Calculated properties

1. NiGaAlO4 in Imma, temperature: 300: Boltzmann equation in r2SCAN+U+rVV10 mean relative phonon linewidth at 300 K (BTE, r2SCAN+U) 0.69 %, coherence fraction κ_C/κ_L at 300 K (r2SCAN+U, BTE) 0.99 %
2. MgNiGeO4 in Imma, temperature: 300: Boltzmann equation in r2SCAN+U+rVV10 mean relative phonon linewidth at 300 K (BTE, r2SCAN+U) 0.81 %, coherence fraction κ_C/κ_L at 300 K (r2SCAN+U, BTE) 1.42 %
3. CuPd2O3 in Cccm, temperature: 300: Boltzmann equation in r2SCAN+U mean relative phonon linewidth at 300 K (BTE, r2SCAN+U) 0.47 %, coherence fraction κ_C/κ_L at 300 K (r2SCAN+U, BTE) 0.58 %
4. Ta2VO6 in P42/mnm, temperature: 300: Boltzmann equation in r2SCAN+U mean relative phonon linewidth at 300 K (BTE, r2SCAN+U) 2.01 %, coherence fraction κ_C/κ_L at 300 K (r2SCAN+U, BTE) 5.38 %